Sc2PdB6 in No. 55 by DFT-r2SCAN => interband ε2 (3 eV) 12, interband ε2 (5 eV) 7.5
Ag15In4Sn in No. 123 by DFT-r2SCAN => interband ε2 (0.5 eV) 50, interband ε2 (0.75 eV) 27, interband ε2 (1 eV) 32, interband ε2 (1.25 eV) 21, interband ε2 (1.5 eV) 15, interband ε2 (2 eV) 5.6
RbCu4S3 in No. 123 by DFT-r2SCAN => interband ε2 (3 eV) 1.6, interband ε2 (5 eV) 7.6
Mg2Pt5Sn in No. 55 by DFT-r2SCAN => interband ε2 (0.5 eV) 31, interband ε2 (0.75 eV) 33, interband ε2 (1 eV) 46, interband ε2 (1.25 eV) 54, interband ε2 (1.5 eV) 55, interband ε2 (2 eV) 34